gaseous IrCp(C4H6), name: (butadiene)(cyclopentadienyl)iridium
functional: binary-encounter-Bethe (BEB) theory on G0W0 levels//ωB97X-D3(BJ)
remark: not checked against measurements
maximum of the total ionization cross section σ_ion(E) for electron collisions: 31.3 Å²
electron energy at the ionization cross section maximum: 69 eV

clean (0001) surface of titanium, surface Ti atom (bonded to H and 9 Ti; level with the adsorbate-free surface's top heavy atom; one of 2 alike) beside reacted EtSH (split into C2H5S (on Ti) and H (on Ti)), areal coverage of 0.84 per square nanometer
functional: r²SCAN on r²SCAN+rVV10 geometries
remark: other products may be lower
ground-state QTAIM charge of Ti: 0.25 e
final-state Bader charge of Ti, including the core-hole charge: -0.51 e

amorphous InGaO_x (In/Ga = 1/2), random O atom, defect-free
functional: r²SCAN with a full core hole
remark: such values missed their lab check; a learned potential made the glass
photon energy at which the O K-edge absorption cross-section rises to 0.25 Mb (mean of 64 sites, 1 eV broadening, calibrated on the experimental ZnO peak): 532.34 eV
O K-edge XANES onset energy (minimum across 64 sites, 0.25 Mb cross-section criterion, 1 eV broadening, energy scale aligned with the measured ZnO peak): 531.20 eV
O K-edge XANES onset energy (maximum across 64 sites, 0.25 Mb cross-section criterion, 1 eV broadening, energy scale aligned with the measured ZnO peak): 533.42 eV
standard deviation (1σ) of the O K-edge absorption onset over 64 sites: 0.46 eV
mean O K-edge NEXAFS onset of the 12 sites having 3 Ga as bonded neighbours (threshold of 0.25 Mb, spectra broadened by 1 eV and calibrated to the experimental peak of ZnO): 532.95 eV
photon energy at which the O K-edge cross-section first reaches 0.25 Mb, averaged over the 16 sites bonded to 2 In and 1 Ga (1 eV broadening, calibrated to the measured ZnO peak): 531.92 eV

AlN(10-10), with one OH on each top Al and one H on each top N, W atom (bonded to 6 F, and to O of the surface) of intact adsorbed WF6, coverage 1.08 per nm²
functional: r²SCAN ΔSCF on r²SCAN+rVV10 geometries
remark: not checked against measurements; the surface is metastable, as it has a lower form; partly dissociated, with a bond stretched by over 18%; at best metastable, as a reacted form is lower; a bond of the surface opens; less sure for a transition metal in a compound
initial-state contribution to the W 4f7/2 core-level shift relative to W bonded to 6 F in gas-phase WF₆: -1.69 eV

zinc-blende GaP [F-43m], Pd on Ga's site, net spin 3 μB at charge 0 and 2 μB at charge -1
functional: r2SCAN
remark: the spin is unsure; such values missed their lab check
emission bandwidth at 0 K for electron capture by a center of charge 0: 0.12 eV
free-to-bound emission linewidth at 0 K (hole capture in charge state -1): 0.14 eV

otherwise H-terminated Si(001)-(2×1) with nonrebonded SB steps, reaction Ga(CH3)3(g) → Ga(CH3)2* + CH3* (dissociative adsorption) at two neighbouring atoms of a step's edge (bare Si and bare Si), 4.73 nm² surface cell
functional: rev-vdW-DF2//r²SCAN+rVV10
remark: not checked against measurements
reaction energy with the separated reactants as the zero of energy, to the product: -2.86 eV

Ru [P6₃/mmc], ordered alloy with Mo substituting for 1 of 16 Ru atoms, electrically neutral P6̄m2 cell of Ru₁₅Mo, tensile test along [0001], fully relaxed apart from the imposed strain
functional: PBEsol
σ_true (tension, ε = 1%): 5.90 GPa
σ_true (tension, ε = 2.5%): 14.2 GPa
σ_true (tension, ε = 5%): 26.3 GPa
σ_true (tension, ε = 7.5%): 36.6 GPa
σ_true (tension, ε = 10%): 44.5 GPa
σ_true (tension, ε = 10.6%): 45.3 GPa

amorphous Ta₄₀W₃₅Si₂₅ with one added Mg atom, relaxation started from the biggest holes in the network, averaged over sites
functional: PBEsol on r²SCAN geometries
remark: not checked against measurements; a learned potential made the glass; the glass settled further at some sites
solution energy relative to bulk Mg: 2.00 eV

perovskite BaTiO₃:La,Al (4 La_Ba + 4 Al_Ti per 8 f.u.), quasi-random site occupation (one cell), zero-stress geometry
functional: HSE06 on r²SCAN+rVV10 geometries
remark: not checked against measurements
E_form from 0.5 perovskite-type BaTiO₃ and 0.5 perovskite-type LaAlO₃: 172.6 meV per formula unit

unpassivated a-HfO₂, recoil ejection of O from the surface, O knocked outward at 0° to the surface normal, starting 1.21 Å below the highest atom, 3 O-Hf bonds to the substrate, 1.19 nm² supercell at 0 K
functional: r2SCAN
remark: not checked against measurements; a learned potential made the glass
unrelaxed removal energy of neutral O (all atoms fixed): 9.66 eV

a-In–Ga–Zn–O with cation ratio In:Ga:Zn = 3:2:1, In atom (neighbours O at 2.10, 2.13, 2.17, 2.21, 2.24 and 2.53 Å; nearest metal Ga at 3.02 Å; 5.0 Å from the defect) at an O vacancy with one H 3.4 Å away (charge 0; as H on metal; the missing O was bonded to 2 In and 2 Ga; the metals nearest to the vacant site are Ga at 1.9 Å, In at 2.0 Å, Zn at 2.2 Å, Ga at 2.9 Å and Zn at 3.7 Å)
functional: r2SCAN
remark: a learned potential made the glass; this form is never the stable one in HSE06
Ns↑ − Ns↓ in the atom's PAW sphere: 0.003 electrons
spin-up minus spin-down p occupancy of the atom's PAW sphere: 0.001 electrons
spin-up minus spin-down d occupation in the atom's PAW sphere: 0.000 electrons

β-Si3N4(0001) with 6.0 NH2 and 6.0 NH per nm², surface N atom (bonded to H and Si, and to Si of the adsorbate; accepting an H bond from N, donating an H bond to N; 0.1 Å above the adsorbate-free surface's top heavy atom) beside the adsorbed product of the step N-H* + SiH(NMe2)3 → N-Si(NMe2)3* + H2, coverage 0.67 per nm²
functional: r²SCAN+rVV10
remark: the product may have lower forms
N–H bond length: 1.03 angstrom
N–Si bond length: 1.74 angstrom
N(surface)-Si(adsorbate) bond distance: 1.72 angstrom
H···acceptor distance of the hydrogen bond accepted from N: 2.36 angstrom
donated H-bond length (H···N): 1.98 angstrom